Calculations on Pt<sub>2</sub>NiPdSe<sub>8</sub> [P-1] with rVV10 yield an E<sub>form</sub> of -0.30 eV/atom.
Calculations on Sc<sub>2</sub>Ag<sub>2</sub>Cu<sub>2</sub>InSn [P-4m2] with r²SCAN yield an E<sub>form</sub> of -0.32 eV/atom.